1. tetragonal TiZrPb2O6 in P4mm, Al_{Pb}, 1 of 6 replaced: GGA-PBE (remark: doubtful: it includes the strain energy of another functional's geometry) ΔE_sub -0.8 eV
2. monoclinic AlIn6 in C2/m: LDA calculated band gap Eg 0.0 eV
3. aurivilliusite (Hg2OI): vdW-DF-cx (remark: doubtful: it includes the strain energy of another functional's geometry) enthalpy of formation -0.5 eV/atom
4. trigonal In2YN3 in P-3m1, neutral V_{N} (next to 3 In and 3 Y), pure-element reservoirs, 24-atom supercell: MACE-MPA-0 (machine-learned potential) E_f 2.0 eV